First-principles data

InAl3P4 (P-43m), Fe on Al's site, an ordered alloy by DD-RSH-CAM (remark: this method missed its lab check on levels) → emission linewidth at 300 K for electron capture by the 0 charge state 0.25 eV
CH3 adsorbed on Al-terminated RuAl(100) precovered with 6.5 CH3 per nm², 1.07 nm² cell by r2SCAN+rVV10//rev-vdW-DF2 (remark: the same calculation in rev-vdW-DF2 missed its lab check on clean surfaces; the layer rearranges into a higher form than its reference, and a lower one may exist) → adsorption energy E_ads (negative = bound) -1.65 eV, adsorption energy difference from the bare surface (positive if weaker) 0.47 eV
amorphous In-Ga oxide (In:Ga = 1:5), O atom (bonded to 1 In and 2 Ga; 3.42 Å from the defect) at interstitial H (charge +1; as a hydroxyl; nearest metals Ga at 2.4 Å, Ga at 2.5 Å, Ga at 2.7 Å, Ga at 2.7 Å and In at 3.5 Å) by HSE06 on r2SCAN geometries (remark: such values missed their lab check; a learned potential made the glass; includes a lasting rearrangement of the glass) → C_Q (e²qQ/h) of ¹⁷O 5.10 MHz
elementary step NH₃(ads) + F(ads) → NH₂(ads) + HF(ads) on C54-TiSi₂(131) (Si/Ti termination, axes a < b < c) by r2SCAN+rVV10//rev-vdW-DF2 (remark: the same calculation in rev-vdW-DF2 missed its lab check) → barrier height from the separately adsorbed reactants 1.93 eV
corundum (Al₂O₃), nickel-for-aluminum substitution (Ni_Al), charge -1, spin 1, about C3 symmetry, nucleus: Al with 6 O at 1.82 to 1.98 Å, 3.52 Å from the atom with the most spin, mean of 3 alike by DFT-HSE06 → quadrupole coupling constant CQ(²⁷Al) -3.49 MHz, quadrupole asymmetry parameter 0.73, integrated spin magnetization in the atom's Voronoi volume 0.002 electrons, integrated p spin density inside the atomic PAW sphere 0.001 electrons
Ru(0001) (clean surface), C atom (bonded to H, 2 C and Co; one of 5 alike) of intact adsorbed CoCp(CO)2, coverage 0.99 per nm² by r2SCAN ΔSCF on r2SCAN+rVV10 geometries (remark: not checked against measurements; at best metastable, as a reacted form is lower) → initial-state part of the C 1s shift (relative to C bonded to H, 2 C and Co in gaseous CoCp(CO)2, after adding the adsorbate-free surface's work function) 0.96 eV
clean (110) facet of NiAl, ordered monolayer of the phosphonic acid C12H24F3O3P (R-PO(OH)2 → RPO3H* + ½ H2, R = 12,12,12-trifluorododecyl), 4.33 molecules per nm², 1 per cell by rev-vdW-DF2 → number of gauche defects in the chains 0 per cell, average number of bonds formed with the substrate 2 per molecule, mean bond length between adsorbate O and surface Al 1.90 angstrom
MgZnO2 (Pmc21), K on Zn's site, an ordered alloy, with the pure elements as reservoirs by rev-vdW-DF2 with HSE06 band edges (remark: not converged with the cell's size; not checked against measurements) → defect formation energy with EF halfway between the VBM and CBM 2.72 eV, most stable charge state with the Fermi level at midgap -1 e
amorphous indium-gallium oxide (1:2 In:Ga), O atom (bonded to 2 In and 2 Ga; 2.48 Å from the defect) at an O vacancy holding one H (charge -1; as H on metal; the missing O was bonded to 1 In and 2 Ga; nearest metals Ga at 1.5 Å, In at 1.6 Å, Ga at 2.3 Å, Ga at 3.3 Å and In at 3.4 Å) by DFT-r2SCAN (remark: such values missed their lab check; a learned potential made the glass; metals trap two of the electrons, and in HSE06 such forms are almost never as stable as charge +1) → C_Q (e²qQ/h) of ¹⁷O -1.72 MHz, η (EFG) 0.25
aqueous equilibrium [Cu(C3H4N2)2]⁺ + C3H4N2 ⇌ [Cu(C3H4N2)3]⁺, ligand, in any protonation state: imidazole by ωB97M-V/C-PCM//B3LYP-D4 with no outer waters (remark: the same calculation in ωB97M-V/SMD missed its lab check) → log10 of the complex formation constant at 25 °C -0.5
HfO₂(1̄11) (monoclinic, hydroxylated, 2.3 terminal OH nm⁻² + 2.3 bridging OH nm⁻²), F atom (bonded to Ti; accepting an H bond from O; one of 2 alike) of intact adsorbed TiF4, coverage 0.76 per nm² by r2SCAN ΔSCF on r2SCAN+rVV10 geometries (remark: not checked against measurements) → ΔBE(F 1s) vs. F bonded to Ti in TiF₄(g) -3.04 eV, initial-state contribution to the fluorine 1s chemical shift from fluorine bonded to titanium in TiF₄ vapour -1.53 eV, final-state contribution to the F 1s core-level shift relative to F bonded to Ti in gas-phase TiF₄ -1.51 eV
amorphous indium-zinc oxide (1:2 In:Zn), O atom (bonded to 2 In and 2 Zn at 1.92 to 2.18 Å), defect-free, quenched sample 6 by LAK on r2SCAN geometries (remark: such values missed their lab check; a learned potential made the glass; the sign means little, as η is near 1) → C_Q (e²qQ/h) of ¹⁷O 1.18 MHz
oxidation of the Si-Ge bond in the SiGe cluster model Si(OH)F₂-GeH₃ by aqueous peracetic acid, 3 further explicit waters, etchant at 1 mol/L, multistep oxidation by r2SCAN-D4/SMD//B3LYP-D4 (remark: this method missed its lab check; ωB97M-V's barriers for Ge and SiGe are far above those from measured etch rates) → maximum Gibbs energy rise from the reactants or any minimum to a later transition state at 25 °C 36.6 kJ/mol, log₁₀(k_TST/s⁻¹) per bond (25 °C, [etchant] = 1 M) 6.4
dissociation of adsorbed CHCHNH₂ into adsorbed CHCHNH and H on the Co/Si-terminated CoSi₂(110) surface by harmonic transition-state theory on RPBE//rev-vdW-DF2 → log10 k_fwd (s⁻¹) at 200 °C 6.2, log10 k_fwd (s⁻¹) at 300 °C 7.5, log10 k_fwd (s⁻¹) at 400 °C 8.4, lg(k_rev/s⁻¹) at 300 °C, site-normalised, unit coverages 3.0
ruthenium diffusion along the Σ=5 (001) twist boundary of face-centred cubic Ir by DFT-r2SCAN (remark: this method missed its lab check) → Em of the substitutional Ru–Ir vacancy pair along [310] 1.61 eV, Em of the substitutional Ru–Ir vacancy pair along [1̄30] 1.63 eV, ruthenium interstitial or interstitialcy migration barrier in the [310] direction 1.07 eV, ruthenium interstitial or interstitialcy migration barrier in the [1̄30] direction 1.07 eV
OH-terminated α-cristobalite SiO₂(101), 4.9 single SiOH/nm², reaction O-Mn(iPr-amd)* + NH3 → O-Mn(NH2)* + HiPr-amd (co-reactant's ligand exchange; following O-H* + Mn(iPr-amd)2 → O-Mn(iPr-amd)* + HiPr-amd; the grafted Mn is bonded to one O and one OH of the surface; iPr-amd = N,N'-diisopropylacetamidinato), 1.63 nm² cell by ωB97M-V//r2SCAN+rVV10 (remark: not checked against measurements; includes a rearrangement after desorption; other bonds change too) → energy of desorption of the gaseous product -0.09 eV
amorphous In-Ga-Zn-O (In:Ga:Zn = 2:1:1), O atom (bonded to 3 In and 1 Ga; 2.48 Å from the defect) at an O vacancy holding one H (charge -1; as H on metal; the missing O was bonded to 3 In and 1 Zn; nearest metals Zn at 1.7 Å, In at 1.9 Å, In at 2.0 Å, In at 2.4 Å and Ga at 3.7 Å) by DFT-r2SCAN (remark: such values missed their lab check; a learned potential made the glass; it may ionize in a larger cell; metals trap two of the electrons, and in HSE06 such forms are almost never as stable as charge +1) → C_Q (e²qQ/h) of ¹⁷O -2.07 MHz, η (EFG) 0.74
amorphous gallium-zinc oxide (2:1 Ga:Zn), Ga atom (bonded to 5 O; 4.00 Å from the defect) at interstitial H (charge -1; as a hydroxyl; nearest metals Zn at 2.3 Å, Ga at 2.4 Å, Ga at 2.5 Å, Zn at 2.6 Å and Ga at 3.3 Å) by HSE06 on r2SCAN geometries (remark: such values missed their lab check; a learned potential made the glass; it may ionize in a larger cell; metals trap two of the electrons) → C_Q(⁷¹Ga) 10.2 MHz
Se vacancy decorated with H near the amorphous Al₂O₃/monolayer WSe₂ interface, 1.6 Å into the monolayer WSe2 from interface 1 by HISS (remark: one site in one model; shallow levels aren't counted; the passivant doesn't stay bonded at the defect; includes a wider rearrangement of the stack; the defect moves or rebonds away from this site; its depth differs with its charge) → stable charge state with the Fermi level at the VBM of monolayer WSe₂ 1 e, thermodynamically stable charge state q at EF = Ec of monolayer WSe₂ -1 e
SnCu₃ (#59), D0a structure, axes b < c < a, in shear on (010) along [001], other stresses relaxed by DFT-r2SCAN → shear component of the Cauchy stress at an imposed shear strain of 1.4% 0.80 GPa, shear component of the Cauchy stress at an imposed shear strain of 3.5% 1.91 GPa, shear component of the Cauchy stress at an imposed shear strain of 7% 3.51 GPa, shear component of the Cauchy stress at an imposed shear strain of 8.8% 4.16 GPa, shear component of the Cauchy stress at an imposed shear strain of 10.5% 4.68 GPa, shear component of the Cauchy stress at an imposed shear strain of 12.2% 4.80 GPa
Si(100)-(2×1), with one OH and one H on each dimer, and every OH on the same side of the row, band of the Si-O stretch of OH bonded to Si (one mode per cell) at the reacting site after the step O-H* + MoO2Cl2 → O-MoO2Cl* + HCl, 1.2 nm² cell by rev-vdW-DF2 (remark: the product may have lower forms) → harmonic frequency 773 cm^-1
VSi2 (P6222), P migration by the interstitial mechanism, on the way P takes a site of Si and pushes that atom out by DFT-r2SCAN (remark: not checked against measurements; a lower path may have been missed) → migration energy for three-dimensional diffusion excluding zero-point energy 1.49 eV, Em (3D diffusion, with ZPE) 1.46 eV
a-InGaZnO₄ (6.9 OH/nm²), band of the symmetric C-H stretch of CH3 bonded to Sn (2 modes per cell) at the reacting site after the step O-SnMe3* + H2O → O-SnMe2(OH)* + CH4 (earlier: SnMe4 binds at O-H and loses Me as CH4), 1.2 nm² cell by DFT-PBEsol (remark: such values missed their lab check in r2SCAN+rVV10; one small patch, and a learned potential made the glass; another conformer than in r2SCAN+rVV10; the product may have lower forms) → harmonic vibrational frequency (intensity-weighted average) 2932 cm^-1
wurtzite AlN (P63mc), Co on Al's site, charge -2, spin 1, about C1 symmetry, nucleus: Al with 4 N at 1.81 to 1.92 Å, 3.02 Å from the atom with the most spin by r2SCAN on HSE06 geometries (remark: the isotropic part lacks core polarization) → a_iso(²⁷Al) 4.25 MHz, axial part b of the aluminum-27 hyperfine interaction (A∥ = A_iso + 2b) 0.69 MHz
Pt(111) (clean surface), C atom (bonded to 3 H and C) of intact adsorbed EtSH, coverage 0.94 per nm² by r2SCAN+rVV10 → minimum bond distance r_min(C–H) 1.09 angstrom, longest C-H bond distance 1.10 angstrom, length of the C–C bond 1.51 angstrom, Δz above the uppermost heavy atom of the adsorbate-free surface 3.4 angstrom
three-coordinated Ge defect (2 × Ge, 1 × O neighbors) near the interface of Ge(001) with GeO₂, 0.9 Å into the Ge from interface 1, total charge 0, reaction: Ge-H + NH3 → Ge-NH2 + H2 by DFT-HSE06 (remark: one path at one site in one model; the bonds that change differ from those named; an end point may not be fully relaxed; may include a change elsewhere in the stack; more than one step, with one saddle converged; the path dips below its start; not checked against measurements) → barrier for the forward reaction 1.49 eV
gaseous CuCp2, name: bis(cyclopentadienyl)copper by G0W0@ωB97X-D3(BJ)//ωB97X-D3(BJ) (remark: not checked against measurements) → EB of occupied level 13 (numbered from the HOMO, degenerate levels grouped) 12.9 eV, EB of occupied level 14 (numbered from the HOMO, degenerate levels grouped) 12.9 eV, EB of occupied level 15 (numbered from the HOMO, degenerate levels grouped) 12.9 eV, EB of occupied level 16 (numbered from the HOMO, degenerate levels grouped) 12.9 eV, EB of occupied level 17 (numbered from the HOMO, degenerate levels grouped) 13.2 eV, EB of occupied level 18 (numbered from the HOMO, degenerate levels grouped) 13.4 eV
CuAu-I ordered InGaAs2 (P-4m2), Be on Ga's site next to a vacancy of As, In and Ga in alternate (001) planes (the real alloy is mostly random), charge +2, atom: In with 3 As at 2.57 to 2.58 Å, 3.1 Å from the defect by HSE06 ΔSCF on r2SCAN geometries (remark: such values missed their lab check, which had only other elements; one k-point can split like atoms by about 0.3 eV) → In 3d BE shift vs. pristine crystal 1.05 eV
rutile-phase GeO₂ (space group P42/mnm) with 6.25% of the Ge atoms replaced by Ti (2.2×10²¹ cm⁻³), periodic array of neutral dopants, at the undoped r2SCAN lattice, no spin-orbit coupling by HSE06 on r2SCAN geometries (remark: this method missed its lab check) → calculated bandgap shift upon doping, measured between the host-like band edges 0.258 eV
GaSb (#216), in tension along [110], other stresses relaxed by DFT-r2SCAN → d(Ga–Sb) of the most stretched bond at tensile strain ε = 12.5% 2.789 angstrom, d(Ga–Sb) of the most stretched bond at tensile strain ε = 15% 2.819 angstrom, d(Ga–Sb) of the most stretched bond at tensile strain ε = 17.5% 2.850 angstrom, d(Ga–Sb) of the most stretched bond at tensile strain ε = 20% 2.879 angstrom, d(Ga–Sb) of the most stretched bond at tensile strain ε = 20.6% 2.883 angstrom, d(Ga–Sb) of the most stretched bond at tensile strain ε = 21.2% 2.888 angstrom
amorphous In-Ga-Zn-O (In:Ga:Zn = 1:3:2), O atom (neighbours Zn at 1.91 Å (which has 4 O), Zn at 1.94 Å (4 O), Zn at 1.97 Å (4 O), Zn at 2.01 Å (5 O)), defect-free, quenched sample 5, 1 eV broadening, energy scale calibrated to ZnO's measured peak by r2SCAN with a full core hole (remark: not checked against measurements; a learned potential made the glass) → peak absorption cross section at the oxygen K edge (1st peak out of 4) 0.81 Mb, σ_peak (O K-edge, 2nd of 4 peaks) 0.99 Mb, photoabsorption cross-section σ at the 3rd of 4 O K-edge peaks 0.60 Mb, peak absorption cross section σ_peak at the oxygen K edge (4th peak out of 4) 0.63 Mb
near-interfacial oxygen vacancy in the Si₄O₅N₂/Si(001) system, 4.7 Å into the amorphous Si4O5N2 from interface 1, total charge 0, reaction: among the atoms of Si-Si + HF, a step that breaks F-H and forms Si-H and Si-F by HISS + transition-state theory with a kT/h prefactor (remark: one path at one site in one model; a more direct path may be much lower; the products have a lower arrangement; not checked against measurements) → log10 of the backward rate constant in s⁻¹, including ZPE correction, at 125 °C -44.8, log10 of the backward rate constant in s⁻¹, including ZPE correction, at 400 °C -21.0